Calculated properties

At the HSE06 ΔSCF on r2SCAN+rVV10 geometries level, an S atom (in C2H5S; bonded to C, and to C of the surface; accepting an H bond from O) of reacted EtSH (split into C3H8S (with CH3 from the slab, with no bond to the surface) and H (on O)) on (101) surface of α-cristobalite SiO2 with OCH3 at a coverage of 4.9 nm⁻² (0.61 nm⁻² coverage) (remark: its lab check passed, but had no case like this; other products may be lower) shows a S 2p3/2 core ionization energy (relative to the vacuum level of the surface with no adsorbate, calibrated using one experimental peak) of 168.13 eV.
At the HSE06 ΔSCF on r2SCAN+rVV10 geometries level, an S atom (bonded to 2 H, and to Hf of the surface) of intact adsorbed H2S on amorphous HfO2 with 6.7 F per nm² (coverage 0.84 per nm²) (remark: its lab check passed, but had no case like this; one small patch, and a learned potential made the glass; the surface is metastable, as it has a lower form) shows a S 2p3/2 core ionization energy (relative to the vacuum level of the surface with no adsorbate, calibrated using one experimental peak) of 170.49 eV.
At the RPBE ΔSCF on r2SCAN+rVV10 geometries level, an S atom (bonded to 2 C, and to Ta of the surface) of intact adsorbed thiophene on distorted cubic TaN(100) without adsorbates (0.65 nm⁻² coverage) (remark: its lab check passed, but had no case like this; the thin slab distorts; the surface is metastable, as it has a lower form; the slab is probably too thin, so it may be 0.4 eV off) shows a S 2p3/2 BE (vs. E_F, one-point calibration to experiment) of 163.40 eV.
According to r2SCAN ΔSCF on r2SCAN+rVV10 geometries, an S atom (in FS; bonded to F, and to 4 Ta of the surface) of reacted SF6 (split into FS (on Ta) and 5 × F (on Ta)) on pristine tantalum (110) substrate (0.81 nm⁻² coverage) (remark: its lab check passed, but had no case like this; other products may be lower) has a S 2p3/2 BE (vs. E_F, one-point calibration to experiment) of 163.18 eV.
According to HSE06 ΔSCF on r2SCAN+rVV10 geometries, an S atom (bonded to H and C, and to Al of the surface) of intact adsorbed EtSH on bare a-Al2O3 (0.90 nm⁻² coverage) (remark: its lab check passed, but had no case like this; one small patch, and a learned potential made the glass; at best metastable, as a reacted form is lower) has a S 2p3/2 core ionization energy (relative to the vacuum level of the surface with no adsorbate, calibrated using one experimental peak) of 170.42 eV.
At the PBEsol ΔSCF on r2SCAN+rVV10 geometries level, an S atom (bonded to H and C, and to Zr of the surface; donating an H bond to O) of intact adsorbed BuSH on clean (-111)-oriented monoclinic ZrO2 surface (0.75 nm⁻² coverage) (remark: its lab check passed, but had no case like this; at best metastable, as a reacted form is lower) shows a S 2p3/2 core ionization energy (relative to the vacuum level of the surface with no adsorbate, calibrated using one experimental peak) of 168.32 eV.
At the HSE06 ΔSCF on r2SCAN+rVV10 geometries level, a surface S atom (bonded to H and 3 Zn; donating an H bond to Br; 0.2 Å below the adsorbate-free surface's top heavy atom) beside reacted HBr (split into Br (on Zn) and H (on S)) on bare zinc-blende ZnS(110) (0.82 nm⁻² coverage) (remark: its lab check passed, but had no case like this; other products may be lower) shows a S 2p3/2 core ionization energy (relative to the vacuum level of the surface with no adsorbate, calibrated using one experimental peak) of 168.10 eV and a S 2p3/2 binding energy shift relative to the substrate peak of 1.04 eV.
According to RPBE ΔSCF on r2SCAN+rVV10 geometries, an S atom (in CH3S; bonded to C, and to 3 Rh of the surface) of reacted MeSH (split into CH3S (on Rh) and H (on Rh)) on pristine rhodium (111) substrate (1.01 nm⁻² coverage) (remark: its lab check passed, but had no case like this; other products may be lower) has a S 2p3/2 BE (vs. E_F, one-point calibration to experiment) of 163.00 eV.
At the HSE06 ΔSCF on r2SCAN+rVV10 geometries level, a surface S atom (bonded to Ge, and to In of the adsorbate; accepting an H bond from S; 0.1 Å below the adsorbate-free surface's top heavy atom) beside the adsorbed product of the step S-H* + InMe3 → S-InMe2* + CH4 on (2×1)-reconstructed Ge(100) surface with one Ge–SH and one Ge–H per dimer, all Ge–SH on the same side of the row (0.78 nm⁻² coverage) (remark: its lab check passed, but had no case like this; the product may have lower forms) shows a S 2p3/2 core ionization energy (relative to the vacuum level of the surface with no adsorbate, calibrated using one experimental peak) of 165.92 eV.